{"compound": "Y2Ir2In", "space_group": "Immm", "method": "MS-PBEl", "electronic DOS in a window of about ±0.2 eV centered on the Fermi energy [states/eV per atom]": 0.695}
{"compound": "Ag₃Cu", "space_group": "Pm3̄m", "method": "GGA-PBEsol", "electronic DOS in a window of about ±0.2 eV centered on the Fermi energy [states/eV per atom]": 0.266}
{"compound": "SrPt₂Zn₃", "space_group": "P6/mmm", "system": "+2.25% shear, axes [112̄0] and [11̄00]", "method": "LDA", "electronic DOS in a window of about ±0.2 eV centered on the Fermi energy [states/eV per atom]": 0.352}
{"compound": "NbWSbP", "space_group": "Imm2", "method": "r²SCAN", "electronic DOS in a window of about ±0.2 eV centered on the Fermi energy [states/eV per atom]": 0.406, "average Fermi velocity [10⁵ m/s]": 4.856, "intraband plasma frequency ω_p (isotropic average) [eV]": 3.985, "direction-averaged ρλ [10⁻¹⁶ Ω m²]": 17.09}